compound, space group, case, functional, remark, result
MnGaGe, I4/mmm, "(001) slab, 11.5 Å thick film", DFT (r2SCAN), -, magnetic moment 1.2 μB per atom
LiH3SO, C2/m, -, rev-vdW-DF2, -, electron effective mass 0.50 electron masses
MnNb2S6, C2/m, -, rVV10, not the ground state; without LO-TO splitting, highest zone-center phonon 388 cm⁻¹
Zr3Ta2C5, C2/m, "(100) slab, 4.7 Å thick film", DFT (r2SCAN), -, mean distance to the nearest neighbour 2.067 Å; distance between the film's outermost nuclei 3.609 Å; shortest distance between two atoms 1.994 Å
NaHfZr2O6, Cm, -, GAM, doubtful: it includes the strain energy of another functional's geometry, formation energy -2.6 eV per atom
stannite Cu2HgSiTe4, I-42m, "Nb substituting for Hg, 1 in 5", hybrid DFT (HSE06), -, calculated widest gap near the Fermi level 0.556 eV
NbIr2Cu, I4/mmm, -, DFT (PBEsol), -, bulk modulus 282 GPa
Y5Sc3As7P, R3m, -, DFT (LDA), doubtful: it includes the strain energy of another functional's geometry, formation energy -1.6 eV per atom
CoNi5In2, I4/mmm, -, DFT (r2SCAN), -, magnetic moment 0.4 μB per atom
ScAl5N6, P3m1, "Si substituting for Al (site 1 of 5), 1 in 20", Hartree-Fock, doubtful, calculated widest gap near the Fermi level 7.139 eV
ordered In0.5Al0.5As, P3m1, "(11-20) slab, 4.1 Å thick film", PET-MAD-S 1.6 (machine-learned potential), -, surface energy 0.5 J/m²
Ca2MgAg3, P-3m1, "(10-10) slab, 13.0 Å thick film", hybrid DFT (HSE06), doubtful: it includes the strain energy of another functional's geometry, surface energy 0.7 J/m²
MoPt5, Cmmm, "(010) surface, 17.7 Å film", mBEEF, -, density of states within about 0.2 eV of the Fermi level 1.199 states/eV per atom
TiMo5Pt2, P-4m2, -, MS1, -, density of states within about 0.4 eV of the Fermi level 0.978 states/eV per atom
CoFe, P4mm, "neutral Co antisite on the Fe site (site 2 of 4), cell size N_atoms = 32", DFT (PBEsol), -, density of states within about 0.4 eV of the Fermi level 0.881 states/eV per atom; spin polarisation near the Fermi level -56.01 %; net spin moment of the cell 68.99 μB; largest spin moment on one atom 2.759 μB
IrPb4, P4/nbm, -, SCAN+rVV10, -, reflectance at 589 nm 61.06 %; refractive index at 589 nm 3.041; extinction coefficient at 589 nm 3.861; refractive index at 193 nm 0.805; extinction coefficient at 193 nm 2.134
YScAuAg, P4mm, -, DFT (r2SCAN), -, formation energy -0.6 eV per atom
Ru2Ir3Zn, P4/mmm, "(110) slab, 3.8 Å thick film", DFT (PBEsol), -, work function 5.2 eV
Hf3Nb3TiC7, Cm, "neutral vacant Nb site (site 2 of 3), 42 atoms per supercell, pure elements as reference", r2SCAN+SOC, doubtful: it includes the strain energy of another functional's geometry, formation energy 6.2 eV
Sb3Te2S, P-3m1, "neutral Sb vacancy (site 2 of 3), 48-atom cell", HSE06+D3(BJ), -, calculated gap between filled and empty levels 0.000 eV
V4Ni5, I4/mmm, "substitutional Cu on the Ni site (next to 8 Ni and 4 V), substituted fraction x = 1/15", hybrid DFT (HSE06), -, density of states within about 0.4 eV of the Fermi level 0.693 states/eV per atom
Y2Rh5As2, P4/mmm, "substitutional Ni on the Rh site (14-fold site), substituted fraction x = 1/20", DFT (r2SCAN), -, density of states within about 0.4 eV of the Fermi level 0.494 states/eV per atom
ordered MoS0.5SeTe0.5, Cm, "substitutional As on the Te site (site 2 of 2), substituted fraction x = 1/4", HSE06+D3(BJ), -, substitution energy 0.8 eV
TiAl3-type Pd3In, -, "substitutional Rh on the Pd site (site 2 of 2), substituted fraction x = 1/24", PET-OMAD-S (machine-learned potential), -, substitution energy 0.7 eV